Li<sub>4</sub>Pd<sub>3</sub> (R-3m, no. 166) / vdW-DF-cx / E<sub>form</sub> -0.32 eV/atom